Simulation summary

crystal & symmetry & system & method & remark & result \\
\hline
GaInS2 & - & isolated sheet & DFT-PBEsol & without LO-TO splitting & top zone-centre optical mode 326 1/cm \\
W2SeTe3 & Pm, #6 & [010] axis strained by +3%, remaining dimensions unchanged & r²SCAN+D3(BJ) & - & density of states within about 0.4 eV of the Fermi energy 0.229 states/eV per atom; total energy per atom referenced to zero strain 9.215 meV/atom; axial stress under uniaxial loading (tensile positive) 3.870 GPa \\
CoPtB2 & I-4m2, #119 & - & DFT (LDA) & - & theoretical VBM–CBM gap 0.00 eV \\
CoFeO4 & - & isolated sheet, ε_biax = +3% in plane & DFT-PBE & - & net magnetization 0.50 μB per atom \\
β-Si3N4 & - & under biaxial strain of +2.4% in the (0001) plane, other dimensions fixed & MACE-MPA-0+D3(BJ) (machine-learned potential) & - & frequency of the lowest Γ-point optical mode (negative values denote imaginary frequencies) 189.5 1/cm \\
NaBiO2 & C2/c & - & revPBE & doubtful: it includes the strain energy of another functional's geometry & ΔH_f -1.27 eV per atom \\
VTaSe5 & Pm, #6 & under biaxial strain of +2% in the (001) plane, other dimensions fixed & DFT (LDA) & doubtful: the gap is so narrow that the bands may be inverted & m_h* (harmonic average over directions) 1.547 m_0 \\
NbZrTi2O8 & I-4m2 & - & DFT-PBEsol & - & ΔH_f -2.97 eV per atom \\
Zr2HfPb3O9 & Cmmm, #65 & - & DFT-PBE & - & volume per atom 14.6 Å^3/atom \\
ScLuSi2O7 & C2, #5 & P = 2 GPa & DFT (r2SCAN) & - & volume per atom 11.9 Å^3/atom \\
Al3CuCo2W2 & Pmmm, #47 & - & DFT-PBE & - & density of states within about 0.2 eV of the Fermi energy 0.780 states/eV per atom \\
In4TeSSe2 & - & isolated sheet & HSE06@PBE & - & theoretical VBM–CBM gap 2.01 eV \\
GeSi4 & C2/m, #12 & +3% uniaxial deformation along [010] & GFN1-xTB (tight binding) & doubtful: the gap is so narrow that the bands may be inverted & m_h* (harmonic average over directions) 0.282 m_0 \\
WMoN2 & P3m1 & - & r²SCAN+rVV10 & - & density of states within about 0.2 eV of the Fermi energy 0.616 states/eV per atom \\
Ti3SeS2 & Cm, #8 & +1.6% uniaxial deformation along [100] & DFT-PBEsol & - & unit-cell edge length a 8.763 Å; b 3.251 Å; unit cell dimension c 6.532 Å; calculated density 5.224 g/cc; average nearest-neighbor distance 2.455 Å; minimum first-shell distance around S 2.420 Å \\
ReW2Ta & F-43m, #216 & - & RPBE & doubtful & density of states within about 0.2 eV of the Fermi energy 0.428 states/eV per atom \\